DFT results

orthorhombic La4Zn3Cu in Pmm2, #25
functional: PET-OMat-S (machine-learned potential)
formation energy from the elements: -0.24 eV/atom

tetragonal Hf5IrGa2 in I4/mmm, #139
functional: MACE-MPA-0 (machine-learned potential)
formation energy from the elements: -0.39 eV/atom